Computed values

We ran DFT (PBEsol) on chlorine at the sulfur position (ClS) in trigonal lithium gallium disulfide (space group P3̄m1) (1 of 18 replaced) and found that its unit cell dimension a is 3.523 Å, its cell parameter along the c axis is 6.064 Å, its ⟨d_NN⟩ (dopant site, 6-fold coordination) is 2.657 Å and its volume change per atom is 1.142 %.
When rhombohedral ordered Cs₀.₅K₀.₅H (space group R3̄m) is calculated with DFT (PBEsol), the unit cell dimension a is 4.169 Å and the cell parameter along the c axis is 20.82 Å.
When orthorhombic TiNbGa₂ (space group Pmmm) is calculated with DFT (LDA), the unit cell dimension a is 2.788 Å, the unit-cell edge length b is 3.921 Å, the cell parameter along the c axis is 5.543 Å, the ρ_calc is 7.680 g/cm³, the mean nearest-neighbour distance is 2.738 Å and the shortest interatomic distance is 2.710 Å.
We ran DFT (r2SCAN) on fluorite-type LuH2 (space group Fm-3m) and found that its unit cell dimension a is 5.004 Å. In the lab, it shows a = 5.033 Å (fluorite type).
When indium at the mercury position (InHg) (site 1 of 2) in trigonal ordered Hg₀.₅Zn₀.₅S (space group P3m1) (1 of 8 replaced) is calculated with DFT (PBEsol), the unit cell dimension a is 3.945 Å, the cell parameter along the c axis is 13.28 Å, the ⟨d_NN⟩ (dopant site, 4-fold coordination) is 2.480 Å and the volume change per atom is 0.599 %.
We ran DFT (PBE) on Co substituting for Pt in B19 TiPt (space group Pmma) (1 in 16) and found that its unit cell dimension a is 4.611 Å, its unit-cell edge length b is 2.775 Å, its cell parameter along the c axis is 4.863 Å, its ⟨d_NN⟩ (dopant site, 12-fold coordination) is 2.747 Å and its volume change per atom is -0.849 %.
When monoclinic HfTaTi₂O₈ (space group C2/m) is calculated with DFT (r2SCAN), the unit cell dimension a is 9.418 Å, the unit-cell edge length b is 6.171 Å, the cell parameter along the c axis is 4.703 Å, the ρ_calc is 7.086 g/cm³, the mean nearest-neighbour distance is 1.994 Å and the angle between the a and c axes of the conventional cell is 90.64 deg.
We ran DFT (PBEsol) on monoclinic Y₆ScAlN₈ (space group C2/m) and found that its unit cell dimension a is 21.84 Å, its unit-cell edge length b is 3.340 Å, its cell parameter along the c axis is 5.816 Å and its angle between the a and c axes of the conventional cell is 95.44 deg.
We ran DFT (PBEsol) on aluminium nitride and found that its unit cell dimension a is 3.114 Å, its cell parameter along the c axis is 4.984 Å, its ρ_calc is 3.253 g/cm³, its mean nearest-neighbour distance is 1.892 Å and its mean interatomic distance between aluminum and its 4 nearest neighbouring atoms is 1.895 Å. In experiments on it, a = 3.111, c = 4.978 Å (wurtzite, bulk macrocrystals) and the density is 3.25 g/cm³ (ceramic).
When NbMo3As4 (space group Pm) (under -1% of biaxial strain in the (001) plane (on the ordered crystal's own axes)) is calculated with DFT (PBEsol), the unit cell dimension a is 5.927 Å, the unit-cell edge length b is 3.344 Å and the cell parameter along the c axis is 6.494 Å.
We ran DFT (PBE) on tetragonal Mn₂NiZn (space group P4/mmm) and found that its unit cell dimension a is 2.929 Å, its cell parameter along the c axis is 6.136 Å, its ρ_calc is 7.381 g/cm³, its mean nearest-neighbour distance is 2.552 Å and its shortest interatomic distance is 2.527 Å.
We ran DFT (PBEsol) on half-Heusler MgCuSn and found that its unit cell dimension a is 6.156 Å. When it is measured, a = 6.22 Å.